According to PBE+D3(BJ), PtPdTe2SeS (Pm, #6) (superlattice with 1/1 periodicity) has an average distance from Se to its 3 nearest neighbors of 2.608 Å and an average distance from S to its 3 nearest neighbors of 2.478 Å.

At the DFT (PBEsol) level, indium gallium sulfide (InGaS2) (Pmn2_1, #31) shows an electron band mass of 0.27 m₀.

According to revTPSS, Ba4TeSe3 (Pm-3m) has an electron band mass of 0.40 m₀.

At the PET-MAD-S 1.6 (machine-learned potential) level, In2GaAlSb2As2 (Pmm2) (2 + 2 superlattice) shows a B_0 of 52 GPa.

At the DFT-LDA level, an atomically thin sheet of GaS (gallium(II) sulfide) shows a calculated energy band gap of 2.4 eV.

At the optB88-vdW level, PtNiGe2 (Pmn21) shows a density of states within about 0.4 eV of the Fermi energy of 0.351 states/eV per atom.

At the GFN1-xTB (tight binding) level, Ga2AsP (P21/m) (2 + 2 superlattice) shows a volume of 24 Å3/atom.

According to DFT (PBE), intermetallic CoNiTa4 (P4/mmm, #123) (superlattice with 1/1 periodicity) (remark: doubtful: it includes the strain energy of another functional's geometry) has an E_f of 0.3 eV atom⁻¹.

At the SCAN level, C15 HfV2 (remark: doubtful: it includes the strain energy of another functional's geometry) shows an E_f of 0.0 eV atom⁻¹.

According to DFT (PBEsol), BaCaZrNbO6 (Amm2) (2 + 2 superlattice) has a volume of 14 Å3/atom.

According to MACE-MPA-0 (machine-learned potential), indium sodium lithium oxide (In2NaLiO2) (P4/mmm, #123) (superlattice with 1/1 periodicity) has a C44 of 26.47 GPa.

According to SevenNet-0 (machine-learned potential), intermetallic Be8Cu2MgCd (P-4m2, #115) (superlattice with 2/2 periodicity) has an E_f of 0.0 eV atom⁻¹.

At the DFT (PBE) level, iron nickel boride (FeNiB2) (Amm2, #38) shows a total magnetic moment per atom of 0.3 Bohr magnetons per atom.

According to DFT (PBEsol), MgSiO3 (C2/m) (remark: doubtful: it includes the strain energy of another functional's geometry) has an E_f of -2.7 eV atom⁻¹. Measurements on MgSiO3 (I) find a formation enthalpy of -1548.9 kJ/mol (298.15 K, HF solution calorimetry).

According to DFT (PBE), Hf2SiGeO8 (I-4, #82) has an electron band mass of 1.19 m₀.

At the PET-OMat-S+D3(BJ) (machine-learned potential) level, an atomically thin sheet of GaSe (gallium selenide) (bilayer, 180° twist, Se on top of Ga) shows an interlayer binding energy of the bilayer of 0.283 J/m^2.

According to DFT (PBEsol), lanthanum scandium tantalum oxide (LaScTa2O8) (Cm, #8) has a unit-cell edge length a of 14.95 Å, a lattice parameter b of 3.889 Å, a c of 5.494 Å, a ρ of 7.022 g/cc, a mean nearest-neighbour distance of 1.976 Å and a β (conventional cell) of 94.10 °.

According to rVV10, an atomically thin sheet of SnBiSbTe4 (parallel-stacked bilayer, Te on top of Bi) (remark: doubtful) has an IP of 5.1 eV.

At the DFT (PBE) level, paraelectric lithium tantalate (remark: doubtful) shows an electron band mass of 0.64 m₀.

At the DFT-LDA level, Al2Ga2P3N (Cm) (2 + 2 superlattice) shows a ρ of 3.499 g/cc, a mean nearest-neighbour distance of 2.101 Å, a unit-cell edge length a of 10.35 Å, a lattice parameter b of 7.315 Å, a c of 7.539 Å and a β (conventional cell) of 91.97 °.

At the HSE06 hybrid DFT level, an atomically thin sheet of InTe (indium monotelluride) (parallel bilayer, Te-on-Te stacking) shows a calculated energy band gap of 1.9 eV.

At the BLYP level, CaCoO2 (P4/mmm) shows a volume of 12 Å3/atom.

According to DFT (PBEsol), Nb6GaSb (Pm-3) (1 + 1 superlattice) (remark: doubtful) has a density of states within about 0.4 eV of the Fermi energy of 1.059 states/eV per atom.

At the DFT (PBE) level, scandium tantalum niobium oxide (Sc2TaNbO8) (P2, #3) (superlattice with 1/1 periodicity) shows a calculated energy band gap of 3.9 eV.

At the DFT (PBEsol) level, intermetallic Mn2NiCuBi2 (P-4m2, #115) shows a density of states within about 0.4 eV of the Fermi energy of 0.356 states/eV per atom, a spin polarisation near the Fermi level of -2.26 % and a highest spin moment of any atom of 3.898 Bohr magnetons.

At the DFT (PBEsol) level, intermetallic MnNi3Zn4 (P4/mmm, #123) shows an E_f of -0.2 eV atom⁻¹.

At the PET-OMat-S (machine-learned potential) level, lanthanum cobalt nickel germanide (LaCoNiGe2) (P4/mmm, #123) (superlattice with 2/2 periodicity) shows an E_f of -0.6 eV atom⁻¹.

According to PBE+D3(BJ), an atomically thin sheet of VS2 (vanadium disulfide) (bilayer, 0° twist, S at the hollow site) has a calculated energy band gap of 0.0 eV.

According to PET-OMAD-S (machine-learned potential), scandium indium nitride (ScInN2) (P3m1, #156) (superlattice with 2/2 periodicity) has a volume of 15 Å3/atom.

At the DFT-LDA level, an atomically thin sheet of MoS2 (molybdenum disulfide) (180°-twisted bilayer, S-on-S stacking) shows an IP of 5.8 eV.

According to DFT (PBE), Cd2TeSe (P4/mmm) (1 + 1 superlattice) (remark: doubtful) has a density of states within about 0.4 eV of the Fermi energy of 0.281 states/eV per atom.

At the r2SCAN meta-GGA level, anti-K2NiF4-type Ca4As2O shows an E_f of -2.0 eV atom⁻¹.